DFT results

amorphous ZrHfOxNy (Zr:Hf = 91:9, O:N = 71:29)
functional: r2SCAN+rVV10
remark: a learned potential made the glass
ρ: 5.920 g/cm^3
modulus of elasticity: 140 GPa
average cation coordination number: 6.15
average bond distance: 2.147 Å
formation energy: -3.04 eV atom⁻¹

amorphous Ti71Ta29 oxide
functional: DFT-r2SCAN
remark: a learned potential made the glass
zero-frequency dielectric constant: 27.3

amorphous HfLaAlOxNy (Hf:La:Al = 50:39:11, O:N = 87:13)
functional: r2SCAN+rVV10
remark: a learned potential made the glass
ρ: 7.616 g/cm^3
modulus of elasticity: 114 GPa
average cation coordination number: 6.10
average bond distance: 2.253 Å
formation energy: -3.41 eV atom⁻¹

amorphous Si0.58B0.22Na0.12P0.08O1.75
functional: r2SCAN+rVV10
remark: a learned potential made the glass
ρ: 2.243 g/cm^3
modulus of elasticity: 49.4 GPa
average cation coordination number: 3.98
average bond distance: 1.711 Å
formation energy: -2.77 eV atom⁻¹

amorphous Co0.87Zr0.07B0.06
functional: DFT-r2SCAN
remark: a learned potential made the glass
ρ: 8.532 g/cm^3
CN_avg: 12.5
average bond distance: 2.531 Å
formation energy: 0.0326 eV atom⁻¹

amorphous Y0.5Hf0.32Al0.18O1.66
functional: DFT-r2SCAN
remark: a learned potential made the glass
zero-frequency dielectric constant: 16.9

amorphous SiCaOxNy (Si:Ca = 66:34, O:N = 83:17)
functional: r2SCAN+rVV10
remark: a learned potential made the glass
ρ: 2.774 g/cm^3
modulus of elasticity: 87.3 GPa
average cation coordination number: 4.75
average bond distance: 2.002 Å
formation energy: -2.78 eV atom⁻¹

amorphous Hf0.61Ta0.39O2.195
functional: r2SCAN+rVV10
remark: a learned potential made the glass
ρ: 8.853 g/cm^3
modulus of elasticity: 129 GPa
average cation coordination number: 6.25
average bond distance: 2.065 Å
formation energy: -3.44 eV atom⁻¹

amorphous B0.55Si0.45O1.725
functional: r2SCAN with HSE06's shift
remark: a learned potential made the glass
calculated E_g (Tauc): 8.21 eV
refractive index n at λ = 633 nm: 1.464

amorphous La37Hf34Al29 oxide
functional: r2SCAN+rVV10
remark: a learned potential made the glass
ρ: 6.531 g/cm^3
modulus of elasticity: 106 GPa
average cation coordination number: 5.89
average bond distance: 2.204 Å
formation energy: -3.61 eV atom⁻¹

amorphous Ge42As24Se34
functional: r2SCAN with HSE06's shift
remark: a learned potential made the glass; this method failed a lab check: Tauc gap, between like materials
calculated E_g (Tauc): 0.662 eV

amorphous Ge22Si18Se60
functional: a learned potential
ρ: 3.801 g/cm^3
number density: 33.46 atoms/nm³
⟨CN⟩: 2.791

amorphous Ge0.05Te0.78S0.17
functional: r2SCAN+rVV10
remark: a learned potential made the glass
ρ: 5.260 g/cm^3
modulus of elasticity: 18.7 GPa
CN_avg: 2.32
average bond distance: 2.698 Å
formation energy: 0.0756 eV atom⁻¹

amorphous Ge0.14Sb0.23Se0.63
functional: r2SCAN+rVV10
remark: a learned potential made the glass
ρ: 4.744 g/cm^3
modulus of elasticity: 16.9 GPa
CN_avg: 2.55
average bond distance: 2.519 Å
formation energy: -0.203 eV atom⁻¹

amorphous Hf42Te58 oxide
functional: r2SCAN with HSE06's shift
remark: a learned potential made the glass
calculated E_g (Tauc): 4.00 eV
refractive index n at λ = 633 nm: 2.056

amorphous Si-N-H (31 at.% N and 26 at.% H, balance Si, 1.986 g/cc)
functional: DFT-r2SCAN
remark: a learned potential made the glass
zero-frequency dielectric constant: 7.14

amorphous Ge0.45Si0.16Se0.39
functional: r2SCAN+rVV10
remark: a learned potential made the glass
ρ: 4.371 g/cm^3
modulus of elasticity: 42.4 GPa
CN_avg: 3.22
average bond distance: 2.425 Å
formation energy: -0.0908 eV atom⁻¹

amorphous Si61Al24La15 oxide
functional: r2SCAN+rVV10
remark: a learned potential made the glass
ρ: 3.145 g/cm^3
modulus of elasticity: 68.6 GPa
average cation coordination number: 4.47
average bond distance: 1.868 Å
formation energy: -3.15 eV atom⁻¹

amorphous Si54Ca46 oxide
functional: r2SCAN+rVV10
remark: a learned potential made the glass
ρ: 2.786 g/cm^3
modulus of elasticity: 73.4 GPa
average cation coordination number: 5.00
average bond distance: 2.060 Å
formation energy: -3.20 eV atom⁻¹

amorphous Ge0.15Sb0.1Te0.24Se0.51
functional: r2SCAN+rVV10
remark: a learned potential made the glass
ρ: 4.836 g/cm^3
modulus of elasticity: 17.1 GPa
CN_avg: 2.45
average bond distance: 2.535 Å
formation energy: -0.101 eV atom⁻¹

amorphous Zr0.52Sr0.33La0.15O1.595
functional: r2SCAN+rVV10
remark: a learned potential made the glass
ρ: 5.190 g/cm^3
modulus of elasticity: 91.0 GPa
average cation coordination number: 6.30
average bond distance: 2.329 Å
formation energy: -3.55 eV atom⁻¹

amorphous Hf0.58Si0.42O2
functional: r2SCAN with HSE06's shift
remark: a learned potential made the glass
calculated E_g (Tauc): 5.88 eV
refractive index n at λ = 633 nm: 1.826

amorphous Al0.53Zr0.47O1.735
functional: r2SCAN+rVV10
remark: a learned potential made the glass
ρ: 4.556 g/cm^3
modulus of elasticity: 160 GPa
average cation coordination number: 5.65
average bond distance: 1.994 Å
formation energy: -3.45 eV atom⁻¹

amorphous In0.51Ga0.32Al0.17O1.5
functional: r2SCAN with HSE06's shift
remark: a learned potential made the glass
refractive index n at λ = 633 nm: 1.982

amorphous Ge0.31Sb0.14Se0.55
functional: a learned potential
ρ: 4.751 g/cm^3
number density: 34.47 atoms/nm³
⟨CN⟩: 2.86

amorphous Si nitride
functional: DFT-r2SCAN
remark: a learned potential made the glass
zero-frequency dielectric constant: 9.34

amorphous La80Mg12Sr8 oxynitride with 6% N
functional: DFT-r2SCAN
remark: a learned potential made the glass
zero-frequency dielectric constant: 25.5

amorphous La65Si18Nb17 oxide
functional: r2SCAN+rVV10
remark: a learned potential made the glass
ρ: 5.487 g/cm^3
modulus of elasticity: 81.3 GPa
average cation coordination number: 6.35
average bond distance: 2.325 Å
formation energy: -3.51 eV atom⁻¹

amorphous Hf0.79Si0.13Al0.08O1.96
functional: r2SCAN+rVV10
remark: a learned potential made the glass
ρ: 8.080 g/cm^3
modulus of elasticity: 123 GPa
average cation coordination number: 5.89
average bond distance: 2.047 Å
formation energy: -3.56 eV atom⁻¹

amorphous Ge0.15Sb0.45Te0.27Se0.13
functional: r2SCAN+rVV10
remark: a learned potential made the glass
ρ: 5.705 g/cm^3
modulus of elasticity: 26.6 GPa
CN_avg: 2.87
average bond distance: 2.778 Å
formation energy: 0.0205 eV atom⁻¹

amorphous Al0.61Si0.34Ti0.05O1.695
functional: r2SCAN+rVV10
remark: a learned potential made the glass
ρ: 2.889 g/cm^3
modulus of elasticity: 118 GPa
average cation coordination number: 4.36
average bond distance: 1.754 Å
formation energy: -3.10 eV atom⁻¹

amorphous Si54H34N12 at 2.168 g/cm³
functional: DFT-r2SCAN
remark: a learned potential made the glass
zero-frequency dielectric constant: 10.0